Simulation summary

LAK on r2SCAN geometries run on Ga-Zn-O in the amorphous phase (Ga:Zn at. ratio 1:1), O atom (bonded to 3 Ga at 1.89 to 1.92 Å), defect-free quenched configuration #3 (remark: such values missed their lab check; a learned potential made the glass) finished: ¹⁷O NMR quadrupolar coupling parameter C_Q = 5.47 MHz
LAK on r2SCAN geometries run on amorphous In-Ga-Zn oxide (In:Ga:Zn = 1:2:1), O atom (bonded to 3 Ga; 2.76 Å from the defect) at interstitial H (charge -1; as a hydroxyl; nearest metals Ga at 2.4 Å, Ga at 2.4 Å, In at 2.8 Å, Ga at 2.9 Å and Ga at 3.0 Å) (remark: such values missed their lab check; a learned potential made the glass; it may ionize in a larger cell; metals trap two of the electrons, and in HSE06 such forms are almost never as stable as charge +1; includes a lasting rearrangement of the glass; the sign means little, as η is near 1) finished: ¹⁷O NMR quadrupolar coupling parameter C_Q = 5.05 MHz
HSE06 on r2SCAN geometries run on amorphous mixed oxide of indium, gallium and zinc in the atomic proportions 1:4:1, O atom (bonded to 1 In and 3 Ga; 2.57 Å from the defect) at interstitial H (charge -1; as a hydroxyl; nearest metals Ga at 2.3 Å, Ga at 2.4 Å, Ga at 2.6 Å, Ga at 2.7 Å and Ga at 2.8 Å) (remark: such values missed their lab check; a learned potential made the glass; metals trap two of the electrons, and in HSE06 such forms are almost never as stable as charge +1; includes a lasting rearrangement of the glass) finished: ¹⁷O NMR quadrupolar coupling parameter C_Q = -3.74 MHz
HSE06 on r2SCAN geometries run on amorphous mixed oxide of indium, gallium and zinc in the atomic proportions 3:2:1, O atom (bonded to 2 In and 2 Zn; 2.52 Å from the defect) at an O vacancy holding one H (charge -1; as H on metal; the missing O was bonded to 1 In, 1 Ga and 2 Zn; nearest metals Ga at 1.8 Å, Zn at 2.1 Å, In at 2.4 Å, Zn at 2.7 Å and Ga at 3.2 Å) (remark: such values missed their lab check; a learned potential made the glass; it may ionize in a larger cell; metals trap two of the electrons, and in HSE06 such forms are almost never as stable as charge +1) finished: ¹⁷O NMR quadrupolar coupling parameter C_Q = 1.84 MHz
HSE06 on r2SCAN geometries run on amorphous mixed oxide of indium, gallium and zinc in the atomic proportions 2:1:2, O atom (bonded to 3 In; 3.33 Å from the defect) at an O vacancy (charge 0; the missing O was bonded to 2 In and 2 Ga; nearest metals In at 1.9 Å, Ga at 2.1 Å, Ga at 2.2 Å, In at 2.4 Å and Zn at 2.9 Å) (remark: such values missed their lab check; a learned potential made the glass; it may ionize in a larger cell) finished: ¹⁷O NMR quadrupolar coupling parameter C_Q = 5.36 MHz
LAK on r2SCAN geometries run on amorphous In-Ga oxide (In:Ga = 1:5), O atom (bonded to 3 Ga at 1.87 to 1.93 Å), defect-free, quenched sample 8 (remark: such values missed their lab check; a learned potential made the glass) finished: ¹⁷O NMR quadrupolar coupling parameter C_Q = 6.91 MHz
LAK on r2SCAN geometries run on amorphous In-Ga oxide (In:Ga = 1:1), O atom (bonded to 3 Ga at 1.86 to 2.02 Å), defect-free, quenched sample 5 (remark: such values missed their lab check; a learned potential made the glass) finished: ¹⁷O NMR quadrupolar coupling parameter C_Q = 4.30 MHz
LAK on r2SCAN geometries run on amorphous mixed oxide of indium, gallium and zinc in the atomic proportions 10:1:1, O atom (bonded to 3 In and 1 Ga at 1.90 to 2.46 Å), defect-free quenched configuration #7 (remark: such values missed their lab check; a learned potential made the glass) finished: ¹⁷O NMR quadrupolar coupling parameter C_Q = 3.00 MHz
r2SCAN meta-GGA run on Ga-Zn-O in the amorphous phase (Ga:Zn at. ratio 2:1), O atom (bonded to 2 Ga and 1 Zn; 2.53 Å from the defect) at an O vacancy (charge +2; the missing O was bonded to 3 Ga; nearest metals Ga at 2.7 Å, Ga at 2.7 Å, Ga at 3.3 Å, Zn at 3.3 Å and Ga at 3.3 Å) (remark: such values missed their lab check; a learned potential made the glass) finished: ¹⁷O NMR quadrupolar coupling parameter C_Q = 3.98 MHz, EFG asymmetry parameter η = 0.86
r2SCAN with semicore states run on amorphous mixed oxide of indium, gallium and zinc in the atomic proportions 1:3:6, O atom (bonded to 2 Ga and 1 Zn at 1.85 to 2.13 Å), defect-free quenched configuration #5 (remark: such values missed their lab check; a learned potential made the glass) finished: ¹⁷O NMR quadrupolar coupling parameter C_Q = 4.73 MHz
HSE06 on r2SCAN geometries run on In-Ga-O in the amorphous phase (In:Ga at. ratio 1:2), O atom (bonded to 1 In and 2 Ga; 3.60 Å from the defect) at interstitial H (charge -1; as H on metal; nearest metals Ga at 1.7 Å, In at 1.9 Å, Ga at 3.0 Å, Ga at 3.3 Å and In at 3.3 Å) (remark: such values missed their lab check; a learned potential made the glass; usually not the lowest form at this charge) finished: ¹⁷O NMR quadrupolar coupling parameter C_Q = 4.63 MHz
LAK on r2SCAN geometries run on amorphous mixed oxide of indium, gallium and zinc in the atomic proportions 1:1:2, O atom (bonded to 2 In and 1 Zn at 1.87 to 2.15 Å), defect-free quenched configuration #7 (remark: such values missed their lab check; a learned potential made the glass) finished: ¹⁷O NMR quadrupolar coupling parameter C_Q = 3.74 MHz
HSE06 on r2SCAN geometries run on amorphous Ga-Zn oxide (Ga:Zn = 5:1), O atom (neighbours Ga at 1.86 Å (which has 4 O), Ga at 1.89 Å (3 O), Ga at 2.15 Å (5 O); 3.18 Å from the defect) at an O vacancy holding one H (charge -1; as H on metal; the missing O was bonded to 3 Ga and 1 Zn; nearest metals Ga at 1.6 Å, Ga at 1.7 Å, Ga at 2.3 Å, Zn at 2.6 Å and Ga at 3.4 Å) (remark: such values missed their lab check; a learned potential made the glass; metals trap two of the electrons) finished: ¹⁷O NMR quadrupolar coupling parameter C_Q = 4.21 MHz, EFG asymmetry parameter η = 0.84
r2SCAN with semicore states run on amorphous-phase Ga2O3, O atom (bonded to 3 Ga at 1.88 to 1.93 Å), defect-free quenched configuration #5 (remark: such values missed their lab check; a learned potential made the glass) finished: ¹⁷O NMR quadrupolar coupling parameter C_Q = 5.03 MHz
LAK on r2SCAN geometries run on amorphous In2O3, O atom (bonded to 4 In at 2.06 to 2.35 Å), defect-free, quenched sample 6 (remark: such values missed their lab check; a learned potential made the glass) finished: ¹⁷O NMR quadrupolar coupling parameter C_Q = 2.00 MHz
r2SCAN meta-GGA run on In-Ga-O in the amorphous phase (In:Ga at. ratio 2:1), O atom (bonded to 3 In; to 4 In without the defect; 3.63 Å from the defect) at an O vacancy (charge +2; the missing O was bonded to 2 In and 2 Ga; nearest metals Ga at 2.3 Å, Ga at 2.3 Å, In at 2.4 Å, In at 2.4 Å and In at 3.6 Å) (remark: such values missed their lab check; a learned potential made the glass) finished: ¹⁷O NMR quadrupolar coupling parameter C_Q = 3.96 MHz, EFG asymmetry parameter η = 0.10
r2SCAN with semicore states run on amorphous mixed oxide of indium, gallium and zinc in the atomic proportions 2:3:1, O atom (bonded to 3 Ga at 1.84 to 1.95 Å), defect-free quenched configuration #6 (remark: such values missed their lab check; a learned potential made the glass) finished: ¹⁷O NMR quadrupolar coupling parameter C_Q = 6.33 MHz
LAK on r2SCAN geometries run on In-Zn-O in the amorphous phase (In:Zn at. ratio 2:1), O atom (bonded to 3 In and 2 Zn; 2.76 Å from the defect) at an O vacancy holding one H (charge +1; as H on metal; the missing O was bonded to 3 In; nearest metals In at 2.0 Å, In at 2.3 Å, In at 2.4 Å, In at 3.1 Å and In at 3.2 Å) (remark: such values missed their lab check; a learned potential made the glass; the structure isn't a minimum in HSE06; the sign means little, as η is near 1) finished: ¹⁷O NMR quadrupolar coupling parameter C_Q = -1.48 MHz
r2SCAN meta-GGA run on amorphous mixed oxide of indium, gallium and zinc in the atomic proportions 2:1:3, O atom (bonded to 2 In and 1 Ga; 2.42 Å from the defect) at an O vacancy with two H 3.6 and 3.9 Å away (charge +2; as one H on metal and a hydroxyl; the missing O was bonded to 1 In and 3 Zn; the metals nearest to the vacant site are Zn at 1.7 Å, Zn at 2.2 Å, Zn at 2.2 Å, In at 2.5 Å and Zn at 3.0 Å) (remark: such values missed their lab check; a learned potential made the glass) finished: ¹⁷O NMR quadrupolar coupling parameter C_Q = 4.92 MHz, EFG asymmetry parameter η = 0.54
LAK on r2SCAN geometries run on amorphous In-Ga-Zn oxide (In:Ga:Zn = 2:1:1), O atom (bonded to 3 In and 1 Ga; 2.92 Å from the defect) at interstitial H (charge -1; as H on metal; nearest metals In at 1.8 Å, Ga at 1.9 Å, Ga at 2.7 Å, Ga at 3.2 Å and In at 3.2 Å) (remark: such values missed their lab check; a learned potential made the glass; the structure isn't a minimum in HSE06; usually not the lowest form at this charge; includes a lasting rearrangement of the glass; the sign means little, as η is near 1) finished: ¹⁷O NMR quadrupolar coupling parameter C_Q = -1.27 MHz
r2SCAN meta-GGA run on Ga-Zn-O in the amorphous phase (Ga:Zn at. ratio 1:5), O atom (bonded to 4 Zn; 3.71 Å from the defect) at interstitial H (charge +1; as a hydroxyl; nearest metals Zn at 2.5 Å, Zn at 2.6 Å, Zn at 2.6 Å, Zn at 2.7 Å and Zn at 2.7 Å) (remark: such values missed their lab check; a learned potential made the glass; includes a lasting rearrangement of the glass; the sign means little, as η is near 1) finished: ¹⁷O NMR quadrupolar coupling parameter C_Q = -1.46 MHz, EFG asymmetry parameter η = 0.99
r2SCAN with semicore states run on amorphous mixed oxide of indium, gallium and zinc in the atomic proportions 1:1:4, O atom (bonded to 2 Ga and 2 Zn at 1.84 to 2.25 Å), defect-free quenched configuration #6 (remark: such values missed their lab check; a learned potential made the glass) finished: ¹⁷O NMR quadrupolar coupling parameter C_Q = -3.86 MHz
LAK on r2SCAN geometries run on amorphous-phase InGaZnO4, O atom (bonded to 1 In, 1 Ga and 2 Zn; 3.60 Å from the defect) at an O vacancy (charge +2; the missing O was bonded to 1 In, 1 Ga and 2 Zn; nearest metals Zn at 2.2 Å, Zn at 2.4 Å, Ga at 2.5 Å, In at 2.6 Å and Ga at 3.5 Å) (remark: such values missed their lab check; a learned potential made the glass; the sign means little, as η is near 1) finished: ¹⁷O NMR quadrupolar coupling parameter C_Q = -0.63 MHz
LAK on r2SCAN geometries run on In-Zn-O in the amorphous phase (In:Zn at. ratio 5:1), O atom (bonded to 3 In and 1 Zn; 3.31 Å from the defect) at an O vacancy (charge +2; the missing O was bonded to 4 In; nearest metals In at 2.3 Å, In at 2.7 Å, In at 2.7 Å, In at 2.9 Å and In at 3.5 Å) (remark: such values missed their lab check; a learned potential made the glass; includes a lasting rearrangement of the glass) finished: ¹⁷O NMR quadrupolar coupling parameter C_Q = 3.12 MHz
r2SCAN meta-GGA run on In-Zn-O in the amorphous phase (In:Zn at. ratio 1:2), O atom (bonded to 1 In and 3 Zn; 2.89 Å from the defect) at interstitial H (charge -1; as a hydroxyl; nearest metals Zn at 2.2 Å, Zn at 2.2 Å, Zn at 2.6 Å, In at 2.7 Å and In at 2.9 Å) (remark: such values missed their lab check; a learned potential made the glass; it may ionize in a larger cell; metals trap two of the electrons, and in HSE06 such forms are almost never as stable as charge +1) finished: ¹⁷O NMR quadrupolar coupling parameter C_Q = -2.34 MHz, EFG asymmetry parameter η = 0.52
r2SCAN meta-GGA run on In-Zn-O in the amorphous phase (In:Zn at. ratio 1:3), O atom (bonded to 2 In and 2 Zn; 3.44 Å from the defect) at interstitial H (charge +1; as a hydroxyl; nearest metals Zn at 2.3 Å, Zn at 2.5 Å, In at 2.8 Å, In at 2.8 Å and In at 3.0 Å) (remark: such values missed their lab check; a learned potential made the glass; includes a lasting rearrangement of the glass; the sign means little, as η is near 1) finished: ¹⁷O NMR quadrupolar coupling parameter C_Q = 1.42 MHz, EFG asymmetry parameter η = 0.95
HSE06 on r2SCAN geometries run on amorphous Ga-Zn oxide (Ga:Zn = 1:2), O atom (bonded to 1 Ga and 3 Zn; 3.26 Å from the defect) at interstitial H (charge -1; as H on metal; nearest metals Zn at 1.6 Å, Ga at 2.9 Å, Zn at 3.0 Å, Zn at 3.2 Å and Ga at 3.4 Å) (remark: such values missed their lab check; a learned potential made the glass; usually not the lowest form at this charge) finished: ¹⁷O NMR quadrupolar coupling parameter C_Q = 3.19 MHz
r2SCAN meta-GGA run on In-Zn-O in the amorphous phase (In:Zn at. ratio 1:5), O atom (bonded to 4 Zn; 3.26 Å from the defect) at an O vacancy (charge 0; the missing O was bonded to 1 In and 3 Zn; nearest metals Zn at 1.3 Å, Zn at 1.5 Å, Zn at 2.1 Å, In at 2.6 Å and In at 3.4 Å) (remark: such values missed their lab check; a learned potential made the glass; includes a lasting rearrangement of the glass; the sign means little, as η is near 1) finished: ¹⁷O NMR quadrupolar coupling parameter C_Q = 1.90 MHz, EFG asymmetry parameter η = 0.98
r2SCAN meta-GGA run on amorphous mixed oxide of indium, gallium and zinc in the atomic proportions 5:1:6, O atom (bonded to 1 In and 3 Zn; 3.45 Å from the defect) at an O vacancy holding one H (charge +1; as H on metal; the missing O was bonded to 3 In; nearest metals In at 2.1 Å, In at 2.3 Å, In at 2.5 Å, Zn at 3.4 Å and In at 3.5 Å) (remark: such values missed their lab check; a learned potential made the glass) finished: ¹⁷O NMR quadrupolar coupling parameter C_Q = -2.58 MHz, EFG asymmetry parameter η = 0.62
HSE06 on r2SCAN geometries run on amorphous mixed oxide of indium, gallium and zinc in the atomic proportions 1:3:2, O atom (bonded to 1 In and 2 Zn; 3.24 Å from the defect) at interstitial H (charge +1; as a hydroxyl; nearest metals Zn at 2.4 Å, In at 2.5 Å, Zn at 2.6 Å, Ga at 2.8 Å and Zn at 3.5 Å) (remark: such values missed their lab check; a learned potential made the glass; the sign means little, as η is near 1) finished: ¹⁷O NMR quadrupolar coupling parameter C_Q = 2.88 MHz
r2SCAN meta-GGA run on In-Ga-O in the amorphous phase (In:Ga at. ratio 3:1), O atom (bonded to 2 In and 1 Ga; 2.80 Å from the defect) at interstitial H (charge -1; as H on metal; nearest metals Ga at 1.7 Å, In at 2.3 Å, Ga at 2.9 Å, Ga at 3.2 Å and In at 3.3 Å) (remark: such values missed their lab check; a learned potential made the glass; usually not the lowest form at this charge) finished: ¹⁷O NMR quadrupolar coupling parameter C_Q = 5.64 MHz, EFG asymmetry parameter η = 0.18